First-principles data

a collision-limit estimate on PBE0-D3(BJ) gives the gas-phase reaction AsEt2 → AsEt + Et (remark: not checked against measurements) a maximum possible log10 k∞ at 200 °C, k∞ in s⁻¹ of -6.2, a maximum possible log10 k∞ at 300 °C, k∞ in s⁻¹ of -1.6 and a maximum possible log10 k∞ at 400 °C, k∞ in s⁻¹ of 1.6.

a collision-limit estimate on PBE0-D3(BJ) predicts that the gas-phase reaction Sc(NCO)3 → Sc(NCO)2 + NCO (remark: not checked against measurements) has a maximum possible log10 k∞ at 200 °C, k∞ in s⁻¹ of -36.5, a maximum possible log10 k∞ at 300 °C, k∞ in s⁻¹ of -26.9 and a maximum possible log10 k∞ at 400 °C, k∞ in s⁻¹ of -20.0.

a collision-limit estimate on PBE0-D3(BJ) gives the gas-phase reaction GeH2(NH3) → GeH2 + NH3 (remark: not checked against measurements) a maximum possible log10 k∞ at 200 °C, k∞ in s⁻¹ of 5.8, a maximum possible log10 k∞ at 300 °C, k∞ in s⁻¹ of 7.6 and a maximum possible log10 k∞ at 400 °C, k∞ in s⁻¹ of 8.9.

a collision-limit estimate on ωB97M(2)//PBE0-D3(BJ) predicts that the gas-phase reaction TiCl(NH2)3 → TiCl(NH2)2 + NH2 (remark: not checked against measurements) has a maximum possible log10 k∞ at 200 °C, k∞ in s⁻¹ of -20.3, a maximum possible log10 k∞ at 300 °C, k∞ in s⁻¹ of -13.5 and a maximum possible log10 k∞ at 400 °C, k∞ in s⁻¹ of -8.8.

a collision-limit estimate on CCSD(T)//PBE0-D3(BJ) gives the gas-phase reaction GeCl2(py) → GeCl2 + pyridine (py: pyridine) (remark: not checked against measurements) a maximum possible log10 k∞ at 200 °C, k∞ in s⁻¹ of 7.8, a maximum possible log10 k∞ at 300 °C, k∞ in s⁻¹ of 9.6 and a maximum possible log10 k∞ at 400 °C, k∞ in s⁻¹ of 10.9.

a collision-limit estimate on CCSD(T)//PBE0-D3(BJ) gives the gas-phase reaction CdI2 → CdI + I (remark: not checked against measurements) a maximum possible log10 k∞ at 200 °C, k∞ in s⁻¹ of -13.6, a maximum possible log10 k∞ at 300 °C, k∞ in s⁻¹ of -8.2 and a maximum possible log10 k∞ at 400 °C, k∞ in s⁻¹ of -4.4.

a collision-limit estimate on r2SCAN-D4//PBE0-D3(BJ) gives the gas-phase reaction SbH2(nPr) → SbH2 + nPr (remark: not checked against measurements) a maximum possible log10 k∞ at 200 °C, k∞ in s⁻¹ of -3.5, a maximum possible log10 k∞ at 300 °C, k∞ in s⁻¹ of 0.4 and a maximum possible log10 k∞ at 400 °C, k∞ in s⁻¹ of 3.1.

a collision-limit estimate on ωB97M(2)//PBE0-D3(BJ) predicts that the gas-phase reaction BiMe3 → BiMe2 + Me (remark: not checked against measurements) has a maximum possible log10 k∞ at 200 °C, k∞ in s⁻¹ of -5.9, a maximum possible log10 k∞ at 300 °C, k∞ in s⁻¹ of -1.7 and a maximum possible log10 k∞ at 400 °C, k∞ in s⁻¹ of 1.3.

a collision-limit estimate on CCSD(T)//PBE0-D3(BJ) gives the gas-phase reaction [InMe2Cl]2 → 2 InMe2Cl (remark: not checked against measurements) a maximum possible log10 k∞ at 200 °C, k∞ in s⁻¹ of 3.2, a maximum possible log10 k∞ at 300 °C, k∞ in s⁻¹ of 5.8 and a maximum possible log10 k∞ at 400 °C, k∞ in s⁻¹ of 7.7.

a collision-limit estimate on CCSD(T)//PBE0-D3(BJ) predicts that the gas-phase reaction Hf(NMe2) → Hf + NMe2 (remark: not checked against measurements; spin-orbit coupling is treated only roughly) has a maximum possible log10 k∞ at 200 °C, k∞ in s⁻¹ of -22.4, a maximum possible log10 k∞ at 300 °C, k∞ in s⁻¹ of -15.6 and a maximum possible log10 k∞ at 400 °C, k∞ in s⁻¹ of -10.8.

a collision-limit estimate on ωB97M(2)//PBE0-D3(BJ) gives the gas-phase reaction NbCl → Nb + Cl (remark: not checked against measurements; spin-orbit coupling is treated only roughly) a maximum possible log10 k∞ at 200 °C, k∞ in s⁻¹ of -33.8, a maximum possible log10 k∞ at 300 °C, k∞ in s⁻¹ of -25.3 and a maximum possible log10 k∞ at 400 °C, k∞ in s⁻¹ of -19.3.

a collision-limit estimate on CCSD(T)//PBE0-D3(BJ) predicts that the gas-phase reaction Ga(NH2) → Ga + NH2 (remark: not checked against measurements) has a maximum possible log10 k∞ at 200 °C, k∞ in s⁻¹ of -23.6, a maximum possible log10 k∞ at 300 °C, k∞ in s⁻¹ of -16.7 and a maximum possible log10 k∞ at 400 °C, k∞ in s⁻¹ of -11.9.

a collision-limit estimate on ωB97M(2)//PBE0-D3(BJ) gives the gas-phase reaction Mo(CO)5(py) → Mo(CO)4(py) + CO (py: pyridine) (remark: not checked against measurements) a maximum possible log10 k∞ at 200 °C, k∞ in s⁻¹ of 2.0, a maximum possible log10 k∞ at 300 °C, k∞ in s⁻¹ of 4.9 and a maximum possible log10 k∞ at 400 °C, k∞ in s⁻¹ of 7.0.

a collision-limit estimate on ωB97M(2)//PBE0-D3(BJ) predicts that the gas-phase reaction CdH2 → CdH + H (remark: not checked against measurements) has a maximum possible log10 k∞ at 200 °C, k∞ in s⁻¹ of -16.4, a maximum possible log10 k∞ at 300 °C, k∞ in s⁻¹ of -10.6 and a maximum possible log10 k∞ at 400 °C, k∞ in s⁻¹ of -6.5.

a collision-limit estimate on ωB97M-V//PBE0-D3(BJ) gives the gas-phase reaction GaMe2Cl → GaMe2 + Cl (remark: not checked against measurements) a maximum possible log10 k∞ at 200 °C, k∞ in s⁻¹ of -33.8, a maximum possible log10 k∞ at 300 °C, k∞ in s⁻¹ of -25.0 and a maximum possible log10 k∞ at 400 °C, k∞ in s⁻¹ of -18.8.

a collision-limit estimate on ωB97M-V//PBE0-D3(BJ) predicts that the gas-phase reaction Li(EtCp) → Li + EtCp (remark: not checked against measurements) has a maximum possible log10 k∞ at 200 °C, k∞ in s⁻¹ of -21.2, a maximum possible log10 k∞ at 300 °C, k∞ in s⁻¹ of -14.5 and a maximum possible log10 k∞ at 400 °C, k∞ in s⁻¹ of -9.7.